{"formula": "gaseous Zr(NCO)(NMe2)3⁺", "case": "doublet, cation of: tris(dimethylamido)(isocyanato)zirconium", "xc": "ωB97X-D3(BJ)", "Hirshfeld charge on the Zr atom [e]": 0.80, "Hirshfeld charge on the isocyanato ligand [e]": -0.25, "least positive Hirshfeld charge on one dimethylamido ligand [e]": 0.01, "most positive Hirshfeld charge on one dimethylamido ligand [e]": 0.40, "Hirshfeld spin population on the Zr atom": -0.02, "Hirshfeld spin population on the isocyanato ligand": 0.00}